At the SevenNet-l3i5 (machine-learned potential) level, the ordered Ga0.75Al0.25P0.25Sb0.75(11-20) surface (P3m1) (thickness t = 4.2 Å) shows a surface energy of 0.4 J/m². According to r2SCAN+D3(BJ)-ATM, the ScZrSnC(11-20) surface (P-6m2) (thickness t = 5.0 Å) has a surface energy of 2.0 J/m². At the MACE-MPA-0 (machine-learned potential) level, the CoNi2Au3Sn6(100) surface (C2/m) (thickness t = 19.0 Å) shows a surface energy of 0.9 J/m². According to DFT-r2SCAN, the Hf3Co2NiSi3(11-20) surface (P3m1) (thickness t = 5.9 Å) has a surface energy of 2.0 J/m². According to HISS, the V8Sn(101) surface (I4/mmm) (thickness t = 11.5 Å) (remark: doubtful: it includes the strain energy of another functional's geometry) has a surface energy of 2.2 J/m². According to rev-vdW-DF2, the (010) surface of MgOsO4 (Cmmm) (13.0 Å film) (remark: doubtful: it includes the strain energy of another functional's geometry) has a surface energy of 0.9 J/m². According to HSE12s, the (100) surface of BiSb3Te6 (Imm2) (8.7 Å film) (remark: doubtful: it includes the strain energy of another functional's geometry) has a surface energy of 0.0 J/m². At the HSE12 level, the YMn2Si2(100) surface (I4/mmm) (thickness t = 3.8 Å) (remark: doubtful: it includes the strain energy of another functional's geometry) shows a surface energy of 1.6 J/m².